* MnRh₁₄Zn (Amm2): r2SCAN meta-GGA mean atomic volume 14 Å^3/atom
* K₂Mg₃SiAs₄ (C222): r2SCAN+rVV10 As 4p-band center vs. VBM (occupied states) -1.97 eV
* La₄SiO₈ (Pnma): r2SCAN meta-GGA shear elastic modulus 44.4 GPa, Young's modulus 118 GPa, Poisson ratio 0.33, density 5.89 g/cm^3, B 115 GPa, A^U 0.28
* La₃Ge₃Si₂ (Cmcm): r2SCAN meta-GGA formation energy -0.7 eV/atom
* Sc₃Fe₄Ge₄ (Immm): r2SCAN meta-GGA DOS at EF 0.67 per eV per atom
* Cs₃WCl₂F₆ (C2/m): r2SCAN+U ΔE to next VB (same spin) 0.57 eV, magnitude of the VBM offset between spin channels 0.63 eV
* La3Ga3Al2SnO14 (P321), 119Sn Mössbauer spectrum: r2SCAN meta-GGA isomer shift (IS) at the Sn site relative to CaSnO₃ or SnO₂ 0.10 mm/s, nuclear quadrupole splitting of Sn 0.32 mm/s, principal EFG component Vzz at the Sn site -3.83 ×10²¹ V/m², ηQ(Sn) 0.00
* Na₂BaCoV₂O₈ (P-3): r2SCAN+U effective mass of electrons in the (001) plane 2.1 m₀, c-axis electron effective mass 18 m₀
* Mg₂Ru₅GaSi₂ (P4/mbm): r2SCAN meta-GGA first-neighbor distance r(Ru–Si) 2.34 Å, first-neighbor distance r(Ru–Ga) 2.56 Å, first-neighbor distance r(Mg–Si) 2.72 Å
* InPF₆ (R-3m): HSE06 hybrid DFT calculated energy gap 5.7 eV
* FeGaAl (I4mm): r2SCAN meta-GGA principal EFG component Vzz at the Fe site -3.21 ×10²¹ V/m², ηQ(Fe) 0.07, principal EFG component Vzz at the Ga site -3.07 ×10²¹ V/m², ηQ(Ga) 0.17, magnitude of the Ga quadrupole coupling constant 12.7 MHz, position of the highest-frequency peak in the gallium NQR spectrum 6.38 MHz
* NaV₄O₈ (Cm): r2SCAN+U density of states effective mass for electrons 9.1 m₀, 300 K effective density of conduction-band states NC 6.9e+20 cm^-3, ΔE to next CB (same spin) 0.07 eV, energy offset to the CBM of the other spin channel 0.83 eV, effective mass (holes) 8.7 m₀, mh* (DOS) 9.2 m₀